First-principles data

Task: estimate the ωB97M-V/SMD//B3LYP-D4 result for the cleavage of the Si-N bond in Si(NH$_2$)F$_2$-N(SiH$_3$)$_2$ (a Si3N4 model cluster) by aqueous F⁻ (associative pathway, 3 additional explicit waters, etchant concentration 1 mol/L) (remark: this method missed its lab check; probably overstates the barrier, as another protonated group would leave first; ωB97M-V's Si-N barriers are far below those from measured etch rates).
Answer: ZPE correction to the activation free energy at 25 °C -12.4 kJ mol⁻¹, thermal enthalpy contribution to the Gibbs free energy of activation at 25 °C -2.8 kJ mol⁻¹ and activation entropy term −TΔS‡ at 25 °C 6.4 kJ mol⁻¹